crystal; symmetry; theory; remark; energy of mixing from SnTe and SrTe in the Fm-3m structure [meV/atom]
SrSn3Te4; Pm-3m; LDA; doubtful; 33.28